Computed values

1. Na₃Sc₃HfO₈ in R3̄m: DFT-r2SCAN n-type DOS effective mass 1.2 mₑ, effective DOS N_c (T = 300 K) 3.4e+19 per cm³, energy offset of the second conduction band from the first 0.18 eV, effective mass of holes 3.3 mₑ, hole DOS effective mass 12 mₑ, effective density of states in the valence band at 300 K 1.1e+21 per cm³
2. CsMoHP₂O₉ in P2₁/c: DFT-r2SCAN n-type DOS effective mass 10 mₑ, effective DOS N_c (T = 300 K) 8.1e+20 per cm³, energy offset of the second conduction band from the first 0.00 eV, effective mass of holes 7.3 mₑ, hole DOS effective mass 6.9 mₑ, effective density of states in the valence band at 300 K 4.5e+20 per cm³
3. RbOsCl₆ in R3̄m: r²SCAN+rVV10 n-type DOS effective mass 15 mₑ, effective DOS N_c (T = 300 K) 1.5e+21 per cm³, energy separation to the next conduction band of the same spin 0.04 eV, effective mass of holes 8.2 mₑ, hole DOS effective mass 13 mₑ, effective density of states in the valence band at 300 K 1.1e+21 per cm³
4. KBi₂SbO₆ in R3: DFT-r2SCAN n-type DOS effective mass 4.6 mₑ, effective DOS N_c (T = 300 K) 2.5e+20 per cm³, energy offset of the second conduction band from the first 0.47 eV, effective mass of holes 3.1 mₑ, hole DOS effective mass 3.1 mₑ, effective density of states in the valence band at 300 K 1.4e+20 per cm³
5. K₃AsSe₃ in P2₁3: r²SCAN+rVV10 n-type DOS effective mass 14 mₑ, effective DOS N_c (T = 300 K) 1.3e+21 per cm³, energy offset of the second conduction band from the first 0.00 eV, effective mass of holes 8.9 mₑ, hole DOS effective mass 12 mₑ, effective density of states in the valence band at 300 K 1e+21 per cm³
6. FePO₄ in P2₁/c: r²SCAN+U n-type DOS effective mass 27 mₑ, effective DOS N_c (T = 300 K) 3.5e+21 per cm³, energy separation to the next conduction band of the same spin 0.00 eV, effective mass of holes 13 mₑ, hole DOS effective mass 12 mₑ, effective density of states in the valence band at 300 K 1e+21 per cm³
7. MgBeTe₂ in I4̄2d: r²SCAN+rVV10 n-type DOS effective mass 0.38 mₑ, effective DOS N_c (T = 300 K) 5.9e+18 per cm³, energy offset of the second conduction band from the first 0.78 eV, effective mass of holes 0.65 mₑ, hole DOS effective mass 1.0 mₑ, effective density of states in the valence band at 300 K 2.6e+19 per cm³
8. K2PbO3 in Pnma: DFT-r2SCAN n-type DOS effective mass 0.52 mₑ, effective DOS N_c (T = 300 K) 9.5e+18 per cm³, energy offset of the second conduction band from the first 0.62 eV, effective mass of holes 12 mₑ, hole DOS effective mass 13 mₑ, effective density of states in the valence band at 300 K 1.1e+21 per cm³
9. Ag₄ZrS₄ in I4̄2m: DFT-r2SCAN n-type DOS effective mass 0.49 mₑ, effective DOS N_c (T = 300 K) 8.7e+18 per cm³, energy offset of the second conduction band from the first 1.15 eV, effective mass of holes 1.9 mₑ, hole DOS effective mass 4.9 mₑ, effective density of states in the valence band at 300 K 2.7e+20 per cm³
10. BaGdCuFeO₅ in P4mm: r²SCAN+U n-type DOS effective mass 2.3 mₑ, effective DOS N_c (T = 300 K) 8.6e+19 per cm³, energy separation to the next conduction band of the same spin 1.78 eV, effective mass of holes 0.60 mₑ, hole DOS effective mass 2.5 mₑ, effective density of states in the valence band at 300 K 9.9e+19 per cm³
11. Sr4Ta2O9 in P-3c1: DFT-r2SCAN n-type DOS effective mass 0.62 mₑ, effective DOS N_c (T = 300 K) 1.2e+19 per cm³, energy offset of the second conduction band from the first 0.34 eV, effective mass of holes 22 mₑ, hole DOS effective mass 14 mₑ, effective density of states in the valence band at 300 K 1.4e+21 per cm³
12. Rb₂HgGeBr₆ in R3̄: r²SCAN+rVV10 n-type DOS effective mass 0.52 mₑ, effective DOS N_c (T = 300 K) 9.4e+18 per cm³, energy offset of the second conduction band from the first 3.46 eV, effective mass of holes 0.50 mₑ, hole DOS effective mass 2.1 mₑ, effective density of states in the valence band at 300 K 7.6e+19 per cm³
13. Cu4O(AsO4)2 in Pnma: DFT-r2SCAN n-type DOS effective mass 7.6 mₑ, effective DOS N_c (T = 300 K) 5.2e+20 per cm³, energy separation to the next conduction band of the same spin 0.04 eV, effective mass of holes 18 mₑ, hole DOS effective mass 11 mₑ, effective density of states in the valence band at 300 K 9e+20 per cm³
14. BaNiF₆ in R3̄m: r²SCAN+U n-type DOS effective mass 8.5 mₑ, effective DOS N_c (T = 300 K) 6.3e+20 per cm³, energy offset of the second conduction band from the first 0.25 eV, effective mass of holes 4.5 mₑ, hole DOS effective mass 11 mₑ, effective density of states in the valence band at 300 K 9.3e+20 per cm³
15. SrAgBeF5 in Cmcm: DFT-r2SCAN n-type DOS effective mass 0.69 mₑ, effective DOS N_c (T = 300 K) 1.4e+19 per cm³, energy offset of the second conduction band from the first 2.38 eV, effective mass of holes 4.8 mₑ, hole DOS effective mass 9.8 mₑ, effective density of states in the valence band at 300 K 7.7e+20 per cm³
16. PbCu₂(SeO₃)₂Br₂ in Cmcm: DFT-r2SCAN n-type DOS effective mass 3.3 mₑ, effective DOS N_c (T = 300 K) 1.5e+20 per cm³, energy separation to the next conduction band of the same spin 0.00 eV, effective mass of holes 1.5 mₑ, hole DOS effective mass 2.4 mₑ, effective density of states in the valence band at 300 K 9.3e+19 per cm³
17. OsOF₄ in P2₁/c: r²SCAN+rVV10 n-type DOS effective mass 16 mₑ, effective DOS N_c (T = 300 K) 1.7e+21 per cm³, energy offset of the second conduction band from the first 0.00 eV, effective mass of holes 13 mₑ, hole DOS effective mass 13 mₑ, effective density of states in the valence band at 300 K 1.2e+21 per cm³
18. CuGaI₃Br in P1: r²SCAN+rVV10 n-type DOS effective mass 0.93 mₑ, effective DOS N_c (T = 300 K) 2.3e+19 per cm³, energy offset of the second conduction band from the first 1.50 eV, effective mass of holes 2.2 mₑ, hole DOS effective mass 3.5 mₑ, effective density of states in the valence band at 300 K 1.6e+20 per cm³
19. CsAs₄O₆Br in P6/mmm: r²SCAN+rVV10 n-type DOS effective mass 0.48 mₑ, effective DOS N_c (T = 300 K) 8.3e+18 per cm³, energy offset of the second conduction band from the first 0.10 eV, effective mass of holes 1.2 mₑ, hole DOS effective mass 4.3 mₑ, effective density of states in the valence band at 300 K 2.2e+20 per cm³
20. Ca₅PoSe₄ in I4/m: r²SCAN+rVV10 n-type DOS effective mass 0.90 mₑ, effective DOS N_c (T = 300 K) 2.2e+19 per cm³, energy offset of the second conduction band from the first 0.52 eV, effective mass of holes 0.73 mₑ, hole DOS effective mass 1.2 mₑ, effective density of states in the valence band at 300 K 3.2e+19 per cm³
21. Cs₂TcBrCl₅ in I4mm: r²SCAN+rVV10 n-type DOS effective mass 4.9 mₑ, effective DOS N_c (T = 300 K) 2.7e+20 per cm³, energy separation to the next conduction band of the same spin 0.02 eV, effective mass of holes 5.9 mₑ, hole DOS effective mass 8.9 mₑ, effective density of states in the valence band at 300 K 6.7e+20 per cm³
22. Na₈ZrP₄ in Fd3̄m: DFT-r2SCAN n-type DOS effective mass 0.79 mₑ, effective DOS N_c (T = 300 K) 1.8e+19 per cm³, energy offset of the second conduction band from the first 0.24 eV, effective mass of holes 1.6 mₑ, hole DOS effective mass 3.1 mₑ, effective density of states in the valence band at 300 K 1.4e+20 per cm³
23. Ca₂MnAs₂ in Cmc2₁: DFT-r2SCAN n-type DOS effective mass 0.67 mₑ, effective DOS N_c (T = 300 K) 1.4e+19 per cm³, energy separation to the next conduction band of the same spin 0.27 eV, effective mass of holes 1.7 mₑ, hole DOS effective mass 2.7 mₑ, effective density of states in the valence band at 300 K 1.1e+20 per cm³
24. Pb3MnBr8 in C222: r²SCAN+U+rVV10 n-type DOS effective mass 0.49 mₑ, effective DOS N_c (T = 300 K) 8.7e+18 per cm³, energy separation to the next conduction band of the same spin 0.12 eV, ΔE from CBM to opposite-spin CBM 0.00 eV, effective mass of holes 0.41 mₑ, hole DOS effective mass 0.52 mₑ